Simulation summary

Formula & Case & Method & Remark & Reaction energy (each species adsorbed separately) [eV] \\
\hline
CH3NC(CH3)NCH2* → CH3NC(CH3)NCH* + H* on Ru(10-11) & - & r2SCAN+rVV10//rev-vdW-DF2 & not checked against measurements & -0.62 \\
reaction MoO(acac)2(OH)* + H* → MoO(acac)2* + H2O* on Mo(110) & acac: acetylacetonate & optB88-vdW//rev-vdW-DF2 & this method puts whole depositions too far uphill & 0.66 \\